Calculated properties

According to r2SCAN, Hf7TiCo4Au4 intermetallic (space group Cm, #8) has a mean Hf–neighbor distance (6 nearest neighbors) of 2.732 Å and a mean Ti–neighbor distance (6 nearest neighbors) of 2.707 Å.
According to HSE06+D3, the hafnium zirconium platinum selenide HfZr2Pt2Se10 (space group C2/m, #12) has a mean Hf–neighbor distance (6 nearest neighbors) of 2.653 Å and a mean Zr–neighbor distance (6 nearest neighbors) of 2.674 Å.